First-principles data

When InLiCs$_2$F$_6$ (Fm$\bar{3}$m) is calculated with HSE06, the electronic permittivity is 2.27, the lowest optical vibration at Γ is 34 cm⁻¹ and the highest vibration at Γ, with the longitudinal shift is 456 cm⁻¹.